Calculated properties

Compound & System & Functional & Remark & Areal density of N(film)–Au(electrode) contacts [per nm²] & Shortest N(film)–Au(electrode) distance [Å] & Mean separation of film N and electrode Au atoms in contact across the interface [Å] & Areal density of Sc(film)–Au(electrode) contacts [per nm²] & Shortest Sc(film)–Au(electrode) distance [Å] & Mean separation of film Sc and electrode Au atoms in contact across the interface [Å] \\
\hline
wurtzite Ga$_{0.67}$Sc$_{0.33}$N(0001) thin-film capacitor with its top and bottom Au(111) electrodes shorted together & N = 8 cation planes, zigzag-chain ordering of the minority cation, face-centred cubic Au strained to the film, sharp interfaces, monodomain, P-tail interface & r2SCAN+rVV10 & not checked against measurements & 10.6 & 2.20 & 2.25 & 3.5 & 2.87 & 2.87 \\